DFT results

When BaAg2ZnSi in Imm2 is calculated with DFT (PBEsol), the calculated band gap is 0.0 eV.